Compound & Symmetry & System & Functional & Remark & Result \\
\hline
CaAl₂GeO₆ & R-3, rhombohedral & - & DFT (r2SCAN) & - & minimum Al–O interatomic distance 1.86 Å; minimum Ge–O interatomic distance 1.90 Å; minimum Ca–O interatomic distance 2.38 Å \\
WFeB₄ & P-6m2, hexagonal & - & DFT (r2SCAN) & - & absorptive part of the interband relative permittivity at 0.5 eV 57; absorptive part of the interband relative permittivity at 0.75 eV 64; absorptive part of the interband relative permittivity at 1 eV 52; absorptive part of the interband relative permittivity at 1.25 eV 32; absorptive part of the interband relative permittivity at 1.5 eV 24; absorptive part of the interband relative permittivity at 2 eV 21 \\
BaMgGa₂Sn₂ & P-3m1, trigonal & - & DFT (r2SCAN) & - & DOS(EF) 0.25 per eV per atom \\
K₂NHS₂O₇ & P2₁/c, monoclinic & - & DFT (r2SCAN) & - & energy separation ΔE to the next valence band 0.00 eV \\
antiperovskite Ti₃AlN & - & - & DFT (r2SCAN) & - & Vzz(Ti) -9.06 ×10²¹ V/m²; Ti-site field-gradient asymmetry parameter 0.00; size of the Ti NMR quadrupolar coupling CQ 54.1 MHz; Ti NQR frequency ν_NQR (highest line) 11.6 MHz; Vzz(Al) 0.00 ×10²¹ V/m²; Vzz(N) 0.00 ×10²¹ V/m² \\
LiTlThS₃ & Cmcm, orthorhombic & - & r2SCAN+rVV10 & - & energy separation ΔE to the next valence band 0.22 eV \\
PbMgNiF₆ & P-31c, trigonal & - & r2SCAN+U & - & distance to the convex hull 22 meV per atom; mass density 5.31 g/cc; spin-orbit-corrected formation energy per atom -2.849 eV/atom \\
SrPbGa₄O₈ & Imm2, orthorhombic & - & r2SCAN + SOC & - & spin-orbit-induced spin splitting in the valence band 0.00 meV; linear-in-k valence-band spin-splitting parameter 0.06 eV Å; conduction-band spin splitting 230 meV \\
CsKPuBr6 & P-31c & - & r2SCAN+rVV10 shifted to the HSE06 gap & - & real part of the refractive index at 589 nm with the electric field perpendicular to c 1.81; n (E ∥ c, λ = 589 nm) 1.79 \\
RhPtIn₂ & P4/mmm, tetragonal & - & DFT (r2SCAN) & elastically unstable & single-crystal elastic constant C11 179 GPa; single-crystal elastic constant C12 184 GPa; single-crystal elastic constant C13 128 GPa; single-crystal elastic constant C33 262 GPa; single-crystal elastic constant C44 63.8 GPa; single-crystal elastic constant C66 72.0 GPa \\
Ba₂Au₄In₃Ga & P-4m2, tetragonal & - & DFT (r2SCAN) & - & hyperbolic bandwidth 0.00 eV; mean imaginary dielectric constant ε₂ due to interband transitions at wavelengths of 800 to 2500 nm 36 \\
Pd₅AuZn₆ & Cmmm, orthorhombic & - & DFT (r2SCAN) & - & absorptive part of the interband relative permittivity at 0.5 eV 31; absorptive part of the interband relative permittivity at 0.75 eV 19; absorptive part of the interband relative permittivity at 1 eV 15; absorptive part of the interband relative permittivity at 1.25 eV 12; absorptive part of the interband relative permittivity at 1.5 eV 9.8; absorptive part of the interband relative permittivity at 2 eV 7.8 \\
RhCuSn₄ & I4₁/amd, tetragonal & Mössbauer hyperfine parameters of 119Sn & DFT (r2SCAN) & - & isomeric shift of Sn referred to CaSnO₃ or SnO₂ 2.09 mm/s; ΔEQ(Sn) 0.52 mm/s; Vzz(Sn) -5.80 ×10²¹ V/m² \\
CaFeF₅ & C2/c, monoclinic & - & r2SCAN+U & - & band gap pressure coefficient -5.3 meV/GPa; theoretical derivative of the band gap with respect to ln V 0.41 eV; theoretical derivative of the smallest direct gap with respect to ln V 0.42 eV; volume dependence of the magnetic moment, ∂ln m/∂ln V 0.02; B 78.2 GPa \\
CuAl6Si2 & P-62m & - & DFT (r2SCAN) & - & absorptive part of the interband relative permittivity at 0.5 eV 141; absorptive part of the interband relative permittivity at 0.75 eV 101; absorptive part of the interband relative permittivity at 1 eV 67; absorptive part of the interband relative permittivity at 1.25 eV 59; absorptive part of the interband relative permittivity at 1.5 eV 51; absorptive part of the interband relative permittivity at 2 eV 44 \\
LaZnF₅ & C2/c, monoclinic & - & DFT (r2SCAN) & - & Vzz(La) -6.09 ×10²¹ V/m²; La-site field-gradient asymmetry parameter 0.35; size of the La NMR quadrupolar coupling CQ 30.4 MHz; La NQR frequency ν_NQR (highest line) 6.42 MHz; Vzz(Zn) -4.82 ×10²¹ V/m²; Zn-site field-gradient asymmetry parameter 0.55 \\